- SiO2 (amorphous), one Ne atom, guest stationary in the most stable position of one cell, its centre 3.02 Å from the nearest atom of the empty glass, nearest guest–host pair Ne–O at 3.04 Å: r2SCAN+rVV10 (remark: a learned potential made the glass) harmonic vibrational frequency of the guest's highest mode with the glass atoms frozen 70 cm-1, 2nd highest guest harmonic frequency in the frozen-host approximation 40 cm-1